Cd1 Sn1 Te3 [No. 160]
functional: GGA-PBE
density of electronic states g(E) within roughly 0.2 eV on either side of the Fermi level: 0.575 states/eV per atom

Ta1 W7 [No. 10]
functional: WC
density of electronic states g(E) within roughly 0.2 eV on either side of the Fermi level: 0.406 states/eV per atom

ordered NiGe$_{0.5}$Si$_{0.5}$ [No. 31]
functional: GGA-PBE
density of electronic states g(E) within roughly 0.2 eV on either side of the Fermi level: 0.259 states/eV per atom

Nb1 W5 [No. 65], at 3 GPa
functional: r²SCAN
density of electronic states g(E) within roughly 0.2 eV on either side of the Fermi level: 0.387 states/eV per atom

C2 Ta1 Zr1 [No. 123]
functional: GGA-PBEsol
density of electronic states g(E) within roughly 0.2 eV on either side of the Fermi level: 0.283 states/eV per atom
average electron speed at the Fermi level: 7.419 10⁵ m/s
orientationally averaged unscreened plasma frequency: 6.347 eV
Drude plasma frequency for light polarized in the basal plane: 6.240 eV
c-axis Drude plasma frequency: 6.556 eV
orientation-averaged ρλ product: 9.861 10⁻¹⁶ Ω m²

Li4 Mg1 [No. 12], -1.5% biaxial strain in the (001) plane
functional: GGA-PBEsol
density of electronic states g(E) within roughly 0.2 eV on either side of the Fermi level: 0.498 states/eV per atom
energy difference ΔE with respect to the unstrained lattice: 1.376 meV per atom
mean in-plane stress (negative in compression): -0.503 GPa

B2 RuAl [No. 221]
functional: GGA-PBE
density of electronic states g(E) within roughly 0.2 eV on either side of the Fermi level: 0.812 states/eV per atom
average electron speed at the Fermi level: 5.462 10⁵ m/s

Sb2 Sr1 V1 [No. 139], on the lattice of SrVBi2
functional: GGA-PBE
density of electronic states g(E) within roughly 0.2 eV on either side of the Fermi level: 0.525 states/eV per atom
max. atomic spin moment m$_s$: 3.011 μB

Bi1 Cu1 Mg1 [No. 216], on the lattice of MgCuSn
functional: PW91
density of electronic states g(E) within roughly 0.2 eV on either side of the Fermi level: 0.172 states/eV per atom
average electron speed at the Fermi level: 8.008 10⁵ m/s

Pd4AuAgSn4 [Pm], +4.5% shear strain between [100] and [010]
functional: optB88-vdW
density of electronic states g(E) within roughly 0.2 eV on either side of the Fermi level: 0.344 states/eV per atom

ordered ReS₁.₅Te₀.₅ [No. 156]
functional: RPBE
density of electronic states g(E) within roughly 0.2 eV on either side of the Fermi level: 0.718 states/eV per atom
spin polarization P close to the Fermi level: 13.87 %
max. atomic spin moment m$_s$: 0.334 μB

orthorhombic Ag$_3$Sn, +1.5% biaxial strain in the (010) plane
functional: GGA-PBEsol
density of electronic states g(E) within roughly 0.2 eV on either side of the Fermi level: 0.271 states/eV per atom
mean in-plane stress (negative in compression): 2.192 GPa

Mo1 S4 V1 [No. 187], -0.5% biaxial strain in the (0001) plane
functional: DFT-LDA
density of electronic states g(E) within roughly 0.2 eV on either side of the Fermi level: 0.506 states/eV per atom
max. atomic spin moment m$_s$: 0.000 μB

C16 Zr$_2$Fe, +1.12% shear strain between [001] and [110]
functional: DFT-LDA
density of electronic states g(E) within roughly 0.2 eV on either side of the Fermi level: 1.007 states/eV per atom
energy difference ΔE with respect to the unstrained lattice: 0.192 meV per atom
shear stress τ: 0.299 GPa

MnFePtPd [P4mm]
functional: DFT-LDA
remark: not the ground state
density of electronic states g(E) within roughly 0.2 eV on either side of the Fermi level: 1.214 states/eV per atom
average electron speed at the Fermi level: 2.398 10⁵ m/s
spin polarization P close to the Fermi level: -74.43 %
max. atomic spin moment m$_s$: 3.731 μB

Al1 Be1 [No. 187], at 2 GPa
functional: revPBE
density of electronic states g(E) within roughly 0.2 eV on either side of the Fermi level: 0.367 states/eV per atom
average electron speed at the Fermi level: 12.13 10⁵ m/s

B1 N1 [No. 187]
functional: rVV10
density of electronic states g(E) within roughly 0.2 eV on either side of the Fermi level: 0.228 states/eV per atom
average electron speed at the Fermi level: 8.372 10⁵ m/s
total energy with respect to the P63/mmc structure: 2677 meV per atom

CsCl-type LiAu [Pm-3m]
functional: PW91
density of electronic states g(E) within roughly 0.2 eV on either side of the Fermi level: 0.245 states/eV per atom
average electron speed at the Fermi level: 8.810 10⁵ m/s

Co3 Cu1 [No. 139], +1.6% biaxial strain in the (110) plane
functional: AM05
density of electronic states g(E) within roughly 0.2 eV on either side of the Fermi level: 1.337 states/eV per atom
average electron speed at the Fermi level: 2.372 10⁵ m/s
spin polarization P close to the Fermi level: -76.50 %
max. atomic spin moment m$_s$: 1.662 μB

HgAgO [F-43m]
functional: r²SCAN
density of electronic states g(E) within roughly 0.2 eV on either side of the Fermi level: 0.230 states/eV per atom
average electron speed at the Fermi level: 7.152 10⁵ m/s

Ga-I, -2.4% uniaxial strain along [010], other dimensions held
functional: r²SCAN
density of electronic states g(E) within roughly 0.2 eV on either side of the Fermi level: 0.202 states/eV per atom

Ti2WNbRu4 [Pmmm]
functional: AM05
density of electronic states g(E) within roughly 0.2 eV on either side of the Fermi level: 0.834 states/eV per atom

Ag1 Au1 Pd2 Zn2 [No. 187]
functional: rSCAN
density of electronic states g(E) within roughly 0.2 eV on either side of the Fermi level: 0.266 states/eV per atom

Ge2SSe3 [P3m1]
functional: rev-vdW-DF2
density of electronic states g(E) within roughly 0.2 eV on either side of the Fermi level: 0.253 states/eV per atom